Calculated properties

Q: What does r2SCAN ΔSCF on r2SCAN+rVV10 geometries give for a Mn atom (in HMnS; bonded to S, and to 2 O of the surface) of the adsorbed product of the step O-Mn(EtCp)* + H2S → O-Mn(SH)* + EtCpH (earlier: Mn(EtCp)2 binds at O-H and loses EtCp as EtCpH) on α-cristobalite SiO₂(101) surface with 4.9 single silanol groups per nm² (0.61 nm⁻² coverage) (remark: not checked against measurements; the product may have lower forms; less sure, as electrons probably drifted into a level that the hole pulls down; about the mean of a spin-split line; less sure for a transition metal in a compound)?
A: The core-level Mn 2p3/2 binding-energy shift (relative to Mn bonded to 8 C in gaseous Mn(MeCp)(CO)3) is 0.87 eV and the final-state (screening) part of the Mn 2p3/2 shift (relative to Mn bonded to 8 C in gaseous Mn(MeCp)(CO)3) is 1.48 eV.